{"compound": "missing oxygen atom near the interface of o-Hf0.5Zr0.5O2(100) on a-SiO2", "system": "0.4 Å into the orthorhombic Hf0.5Zr0.5O2 from interface 2, at a site bonded to 1 Hf + 1 Zr, Fermi level at the VBM of orthorhombic Hf0.5Zr0.5O2, against O2 molecules", "method": "HISS", "remark": "one site in one model; not checked against measurements", "formation energy (charge +2) [eV]": -3.82, "formation energy (charge +1) [eV]": 1.46, "formation energy (charge 0) [eV]": 6.67}
{"compound": "Hf0.5Zr0.5O2/SiO2/Si(001)", "system": "O atom (bonded to 1 Si at 1.67 Å, 1 Hf at 2.01 Å and 1 Zr at 2.36 Å; at the SiO2/Hf0.5Zr0.5O2 interface nearest the channel's upper face) in a stack", "method": "r2SCAN ΔSCF on HSE06 geometries", "remark": "atoms' shifts narrowly missed their lab check; one small model of the interface; a final state kept from drawing electrons into an empty level", "core-level O 1s binding-energy shift (relative to the mean line inside the amorphous SiO2 on the channel's upper face) [eV]": -0.39}
{"compound": "clean β-Si3N4(0001) slab", "system": "surface N atom (bonded to H and 2 Si; 0.3 Å below the adsorbate-free surface's top heavy atom) beside reacted CH4 (split into CH3 (on Si) and H (on N)), 0.67 nm⁻² coverage", "method": "PBEsol ΔSCF on r2SCAN+rVV10 geometries", "remark": "its lab check passed, but had no case like this; the surface is metastable, as it has a lower form; other products may be lower", "core-level N 1s binding energy (from the vacuum level of the adsorbate-free surface, calibrated to one measured line) [eV]": 404.35, "core-level N 1s binding-energy shift (relative to the substrate's own line) [eV]": 1.54}
{"compound": "tetragonal WSi2", "space_group": "#139", "system": "C11b lattice, tensile axis [100], 4 GPa isotropic pressure maintained, all other σij relaxed, σ and ε taken from the pressurized state", "method": "r²SCAN", "remark": "not checked against measurements; approximate; only a few wavevectors were tested", "true stress at the first instability (by a soft phonon) [GPa]": 40.3, "engineering tensile strain at the first instability [%]": 13.6}
{"compound": "bare Pt(111)", "system": "C atom (in C8H10O2Ru; bonded to 3 H and C; one of 2 alike) of the adsorbed product of the step Ru(dmbd)(CO)3 → Ru(dmbd)(CO)2* + CO* (dmbd = 2,3-dimethylbutadiene), coverage 0.94 per nm²", "method": "r2SCAN on r2SCAN+rVV10 geometries", "remark": "the program warned about the relaxation's electronic state; the product may have lower forms", "Bader charge of C (ground state) [e]": -0.01, "Bader charge of C (with the core hole, counting its charge) [e]": -1.15, "adsorbate's gain of Bader electrons with the core hole (which overstates the charge transfer)": 0.60}
{"compound": "gas-phase reaction NbF4(NHtBu) → NbF4 + NHtBu", "method": "ωB97M(2)//PBE0-D3(BJ)", "remark": "not checked against measurements", "bond dissociation enthalpy at 298 K [kJ/mol]": 333.1}
{"compound": "bare TiSi2 (C54) (001)", "system": "HfCl4 adsorbed on a full inhibitor layer of (dimethylamino)trimethylsilane (bound by SiMe3(NMe2) → SiC3H9* + C2H6N*; 1.3 per nm²), less one molecule per cell,, 1.57 nm² supercell", "method": "r2SCAN+rVV10", "remark": "the slab has a lower form", "shortest distance from the molecule's Cl to the surface's Ti [Å]": 2.43, "shortest distance from the molecule's Hf to the surface's Si [Å]": 2.61, "height of the precursor's Hf above the undisturbed layer's top heavy atom [Å]": -1.1, "net Bader charge of the adsorbed molecule [e]": -0.87}
{"compound": "amorphous In-Ga oxide (In:Ga = 1:5)", "system": "Ga atom (bonded to 6 O at 1.85 to 2.10 Å), defect-free, quenched sample 1", "method": "r²SCAN", "remark": "such values missed their lab check; a learned potential made the glass", "quadrupole coupling C_Q of ⁷¹Ga [MHz]": -18.7, "field-gradient asymmetry η": 0.67}
{"compound": "interstitial molecular O2 in amorphous In-Ga-Zn-O with In:Ga:Zn of 3:2:1", "system": "located by a void, where at net charge 0 it sits as triplet molecular O2, one O free of metal bonds and the other forming a 2.39 Å In–O bond, electron chemical potential at the CBM, gaseous O2 as reference state", "method": "HSE", "remark": "a learned potential made the glass; not checked against measurements, and a related check on crystals missed; without dispersion; one site in one model", "formation energy (charge 0) [eV]": 1.64, "formation energy (charge -1) [eV]": 0.72, "formation energy (charge -2) [eV]": 0.07}
{"compound": "(2×1) Si(100) with Cl on every dimer atom, one each", "system": "etch step (*Ge)2SiCl2 + HCl(g) → (*Ge)SiCl3 + *GeH (HCl breaking the Si-Ge back bond; once the site has reacted with 1 Cl2; Ge in place of two of the site's Si neighbours), 1.18 nm² surface cell", "method": "transition-state theory on HSE06-D3(BJ)//r2SCAN+rVV10 with a ωB97M-V cluster correction", "remark": "r2SCAN+rVV10 missed its lab check on barriers; a lower path may exist; includes the strain of a crowded layer", "log10 of the rate of crossing the barrier in s⁻¹ (from the gas at 1 Torr, per free site, 25 °C)": -31.5, "log10 of the rate of crossing the barrier in s⁻¹ (from the gas at 1 Torr, per free site, 250 °C)": -16.9, "log10 of the rate of crossing the barrier in s⁻¹ (from the gas at 1 Torr, per free site, 600 °C)": -9.0, "log10 of the rate constant of crossing the barrier in s⁻¹ (from the adsorbed state, 25 °C)": -25.2, "log10 of the rate constant of crossing the barrier in s⁻¹ (from the adsorbed state, 250 °C)": -9.7}
{"compound": "gaseous HCO", "system": "name: formyl radical", "method": "ωB97M-V without VV10//ωB97X-D3(BJ)", "dipole moment [D]": 1.65}
{"compound": "low-density a-InGaZnO4 (ρ = 5.24 g/cm³)", "system": "O atom (bonded to 1 In and 2 Ga at 1.86 to 2.25 Å), melt-quench model no. 6, without defects", "method": "r2SCAN with semicore states", "remark": "such values missed their lab check; a learned potential made the glass", "quadrupole coupling C_Q of ¹⁷O [MHz]": 5.73}
{"compound": "zinc blende Al0.67Sc0.33N with P on 8.33% of the anion sites", "system": "cell and ions relaxed to zero stress, single Al32Sc16P4N44 SQS cell", "method": "r2SCAN+rVV10", "remark": "not checked against measurements", "energy relative to the wurtzite phase [meV per formula unit]": 105.5}
{"compound": "CH3C(CH)CH* → CH3CCH* + CH* on Mo(110)", "method": "RPBE//rev-vdW-DF2", "activation barrier from the adsorbed reactant [eV]": 0.32}
{"compound": "non-crystalline In–Ga–Zn oxide with [In]:[Ga]:[Zn] = 1:3:2", "system": "O atom (neighbours Ga at 1.85 Å (which has 4 O), Ga at 1.94 Å (4 O), Ga at 1.98 Å (4 O); 2.43 Å from the defect) at an O vacancy (charge +2; the missing O was bonded to 2 In and 1 Ga; nearest metals Ga at 2.0 Å, Ga at 2.4 Å, In at 2.4 Å, In at 3.0 Å and Ga at 3.0 Å)", "method": "LAK on r2SCAN geometries", "remark": "such values missed their lab check; a learned potential made the glass; includes a lasting rearrangement of the glass", "quadrupole coupling C_Q of ¹⁷O [MHz]": 4.74, "field-gradient asymmetry η": 0.17}
{"compound": "the transition state in the aqueous cleavage of the Sc-O bond of Sc(OH)F(H2O)-OSc(OH)2(H2O) (a cluster model of Sc2O3) by acid hydrolysis with H3O⁺", "system": "3 further explicit waters, etchant at 1 mol/L, hydrolysis; at this point: Sc-O breaks", "method": "ωB97M-V/SMD//B3LYP-D4", "Sc-O Wiberg bond order (bond to the leaving group)": 0.08, "intrinsic atomic orbital charge on the central Sc [e]": 1.47, "intrinsic atomic orbital charge on the leaving O [e]": -0.86}